Computed values

Within ωB97M-V//ωB97X-D3(BJ), the gas-phase dissociative electron attachment e⁻ + Ru(CO)3(NCMe) → Ru(CO)3⁻ + MeCN (NCMe: acetonitrile) (remark: not checked against measurements) is found to have a 0 K thermochemical threshold energy of -0.24 eV.
Within transition-state theory on rev-vdW-DF2//r2SCAN+rVV10, the reaction [C6H6N]* + Ru(PhEt)(Et-chd) → [C6H6N]Ru(PhEt)* + Et-chd (Ru(PhEt)(Et-chd) = (1-ethyl-1,4-cyclohexadiene)(ethylbenzene)ruthenium) at a full inhibitor layer of aniline (bound by aniline → C6H6N* + ½ H2; 4.5 per nm²), less one molecule per cell, on bare TiN(100) (1.78 nm² cell, gas at 10 Pa) (remark: not checked against measurements; with estimated vibrations) is found to have an E$_{a}$ for desorption of the gaseous product (Arrhenius, 250 °C) of 0.50 eV and a log10 of the first-order rate constant for desorption of the gaseous product in s⁻¹ at 250 °C of 9.7.
Within PBEsol, perovskite SrTiO3 ((111) film clamped to the lattice of SrNbO3, space group Cc) (remark: not checked against measurements) is found to have a theoretical electronic band gap of 2.25 eV.
Within r2SCAN on HSE06 geometries, a Fe–H defect pair (Fe$_{\mathrm{Ga}}$–H$_{\mathrm{i}}$) in GaN (charge +1, spin 5/2, about C3v symmetry, nucleus: Ga with 4 N at 1.90 to 2.01 Å and 1 Fe at 2.65 Å, 2.65 Å from the atom with the most spin, mean of 3 alike) (remark: the sign means little, as η is near 1) is found to have a C$_{Q}$(⁶⁹Ga) of -24.1 MHz.
Within HSE06 on r2SCAN geometries, a Zn atom (bonded to 5 O; to 4 O without the defect; 2.67 Å from the defect) at interstitial H (charge -1; as H on metal; nearest metals Zn at 1.7 Å, In at 1.9 Å, In at 2.6 Å, Zn at 2.7 Å and In at 3.0 Å) in a-InGaZnO (In:Ga:Zn = 2:1:1) (remark: such values missed their lab check; a learned potential made the glass; usually not the lowest form at this charge) is found to have a ⁶⁷Zn C_Q of -23.6 MHz.
Within PBE0-D3(BJ)//ωB97X-D3(BJ), dissociative electron capture by gaseous GeF$_{4}$(OH$_{2}$) to give GeF$_{3}$(OH$_{2}$) + F⁻ (remark: not checked against measurements) is found to have a 0 K thermochemical threshold energy of 1.78 eV.
Within LAK on r2SCAN geometries, an O atom (bonded to 2 In and 2 Zn; 3.19 Å from the defect) at an O vacancy holding two H (charge 0; as two H on metals; the missing O was bonded to 2 In, 1 Ga and 1 Zn; nearest metals In at 1.8 Å, Ga at 2.1 Å, Zn at 2.4 Å, In at 2.4 Å and In at 3.4 Å) in a-InGaZnO (In:Ga:Zn = 2:3:1) (remark: such values missed their lab check; a learned potential made the glass) is found to have a ¹⁷O QCC (C_Q) of 1.43 MHz.
Within rev-vdW-DF2//r2SCAN+rVV10, pyridine adsorbed on bare GaAs(110) (coverage 0.74 per nm², intact) (remark: the same calculation in r2SCAN+rVV10 missed its lab check) is found to have an adsorption energy E$_{ads}$ (negative = exothermic) of -1.17 eV.
a free pair of neutral iodine and platinum atoms (lowest electronic state found, the interaction energy over the bare nuclei's repulsion) was studied in scalar-relativistic r2SCAN (remark: not checked against measurements; lacks spin-orbit coupling, which matters here), where its screening function of the repulsive pair potential at 1.2 Å equals 0.00274, its screening function of the repulsive pair potential at 1.3 Å equals 0.00189, its screening function of the repulsive pair potential at 1.4 Å equals 0.00128, its screening function of the repulsive pair potential at 1.5 Å equals 0.000844, its screening function of the repulsive pair potential at 1.6 Å equals 0.000536 and its screening function of the repulsive pair potential at 1.8 Å equals 0.000163.
Within ωB97M-V//ωB97X-D3(BJ), the gas-phase electron-impact dissociative ionization WF$_{4}$ + e⁻ → F⁺ + WF$_{3}$ + 2e⁻ (remark: not checked against measurements; a ground state's spin is unsure) is found to have a 0 K thermochemical threshold energy of 22.94 eV.
Within rev-vdW-DF2, the Al/Ru-terminated (110) face of RuAl with one germanium atom substituted at a top-layer aluminum site (remark: this method missed its lab check on pure metals) is found to have a reaction energy ΔE for host + Ge(s) → Ge-substituted host + Al(s) of -0.04 eV and a solute segregation energy (zero at the corresponding site 4.2 Å deep, negative where this site is more stable) of -0.54 eV.
O impurity at the coincidence-matched Ir(111)/Ta(110) (bcc) heterointerface (one solute atom per 0.77 nm², matched at 6:5 surface cells, rotated by 19.5°, Ta strained by 0.8% and -1.3%) was studied in PBEsol (remark: not checked against measurements; an idealized interface, with no sites tried inside the Ta), where its minimum segregation energy over all sites, relative to a substitutional site in bulk Ir (negative if bound) equals -5.62 eV.